* Sc2NiZnC (P4/mmm): r2SCAN shortest Ni–C distance 1.84 Å, shortest Sc–C distance 2.26 Å, shortest Sc–Zn distance 2.92 Å
* USr<sub>2</sub>Rb<sub>3</sub>S<sub>6</sub> (C2/m): r2SCAN+rVV10 shortest U–S distance 2.66 Å, shortest Sr–S distance 2.98 Å, shortest Rb–S distance 3.26 Å
* monoclinic MnGa<sub>2</sub>I<sub>6</sub>Cl<sub>2</sub> (C2/m): r2SCAN+U+rVV10 shortest Ga–Cl distance 2.24 Å, shortest Ga–I distance 2.50 Å, shortest Mn–Cl distance 2.61 Å
* tetragonal Ca<sub>2</sub>Au<sub>3</sub>Zn<sub>5</sub> (P-4m2): r2SCAN shortest Au–Zn distance 2.53 Å, first-neighbor distance r(Zn–Zn) 2.55 Å, first-neighbor distance r(Au–Au) 2.77 Å, shortest Ca–Au distance 3.08 Å
* rhombohedral Dy(HCO<sub>2</sub>)<sub>3</sub> (R3m): r2SCAN shortest H–C distance 1.09 Å, shortest C–O distance 1.25 Å, shortest Dy–O distance 2.35 Å
* tetragonal Ca<sub>5</sub>Mg<sub>4</sub>In (P4/mmm): r2SCAN shortest Ca–In distance 3.34 Å, shortest Ca–Mg distance 3.42 Å
* cubic TiIrPdCu (F-43m): r2SCAN shortest Ir–Cu distance 2.63 Å, shortest Ti–Ir distance 2.63 Å, shortest Ti–Pd distance 2.63 Å
* hexagonal Y<sub>3</sub>Mg<sub>3</sub>PdPtCu (P-6): r2SCAN shortest Mg–Cu distance 2.68 Å, shortest Mg–Pt distance 2.89 Å, shortest Mg–Pd distance 2.90 Å, shortest Y–Pt distance 2.97 Å
* orthorhombic Mg<sub>2</sub>NiIrAs<sub>2</sub> (Ibam): r2SCAN shortest Ni–As distance 2.43 Å, shortest Ir–As distance 2.57 Å, shortest Mg–As distance 2.68 Å
* triclinic C<sub>15</sub>H<sub>10</sub>Cl<sub>2</sub>N<sub>4</sub>O<sub>2</sub> (P-1): r2SCAN+rVV10 shortest C–H distance 1.08 Å, shortest C–N distance 1.32 Å, shortest C–O distance 1.35 Å, first-neighbor distance r(C–C) 1.38 Å, shortest C–Cl distance 1.74 Å
* tetragonal Nb<sub>5</sub>AlSn<sub>2</sub> (I4/mcm): r2SCAN first-neighbor distance r(Al–Al) 2.58 Å, first-neighbor distance r(Nb–Nb) 2.58 Å, shortest Nb–Al distance 2.77 Å, shortest Nb–Sn distance 2.83 Å
* triclinic La<sub>4</sub>MgTi<sub>3</sub>O<sub>12</sub> (P-1): r2SCAN+U shortest Ti–O distance 1.96 Å, shortest Mg–O distance 2.06 Å, shortest La–O distance 2.39 Å